Computed values

The (100) surface of anatase-type ZrO2 in I41/amd (10.1 Å film) was studied in AM05, where its IP equals 6.35 eV.
Within PET-OMat-S (machine-learned potential), Hf2TiCN2 in Imm2 is found to have an average volume per atom of 11.3 Å³/atom.
Within r²SCAN, La2BiGaBr3 in P4/mmm is found to have a mean density of states in a window of roughly ±0.4 eV centred on E_F of 0.479 states/eV per atom.
A (100)-oriented surface of CoSi2TiZr in I-4m2 (thickness t = 7.6 Å) was studied in r²SCAN, where its net magnetic moment μ equals 0.21 μB/atom.
A 2D slab of ordered Hf0.8Zr0.2Se2 in C2/m (number of layers: 1) was studied in LAK (remark: doubtful: it includes the strain energy of another functional's geometry), where its ΔE_f equals -1.44 eV atom⁻¹.
Within GGA-PBE, neutral antisite Cd on the Te sublattice (Cd_Te) in CdTe in P3m1 (Cd-rich environment, 36 atoms per supercell) (remark: doubtful) is found to have an energy of formation of 1.92 eV.
SnSi7 in Cmm2 was studied in GGA-PBEsol, where its length of lattice vector a equals 3.927 angstrom, its unit-cell parameter b equals 9.507 angstrom and its lattice parameter c equals 9.779 angstrom.
Neutral antisite Ta on the Nb sublattice (Ta_Nb) (site 1 of 4) in HfN6Nb4Ta in Pm (vs. pure elements, 24 atoms/cell) was studied in GGA-PBEsol, where its energy of formation equals 0.05 eV.
Within r²SCAN, substitutional S on the P site (S_P) (site 3 of 4) in ordered InP0.8As0.2 in Cm (1 in every 12 substituted) is found to have a calculated largest energy gap near the Fermi level of 0.527 eV and a calculated HOMO-LUMO energy gap ΔE_HL of 0.000 eV.
Within HSE06@PBE, a sheet of Sn2SSe in Pmc21 (1 layer) is found to have an electron affinity χ of 3.07 eV.
Within MACE-MPA-0 (machine-learned potential), the neutral In vacancy (V_In) in InLa2Ni2 in P4/mbm (vs. pure elements, 30 atoms/cell) is found to have an energy of formation of 1.60 eV.
Within rev-vdW-DF2, Nb3MoS8 in Cm is found to have a ΔE_f of -1.19 eV atom⁻¹.